r²SCAN gives LaAu<sub>3</sub>In<sub>4</sub> (P4/mmm) an imaginary part of the dielectric constant due to interband transitions at 0.5 eV of 76, an imaginary part of the dielectric constant due to interband transitions at 0.75 eV of 35, an imaginary part of the dielectric constant due to interband transitions at 1 eV of 24, an imaginary part of the dielectric constant due to interband transitions at 1.25 eV of 19, an imaginary part of the dielectric constant due to interband transitions at 1.5 eV of 19 and an imaginary part of the dielectric constant due to interband transitions at 2 eV of 22.
r²SCAN predicts that CaCuSeF (P4/nmm) has a ⟨q<sub>Bader</sub>⟩(Ca) of 1.61 e, a ⟨q<sub>Bader</sub>⟩(Cu) of 0.34 e, a ⟨q<sub>Bader</sub>⟩(Se) of -1.09 e and a ⟨q<sub>Bader</sub>⟩(F) of -0.86 e.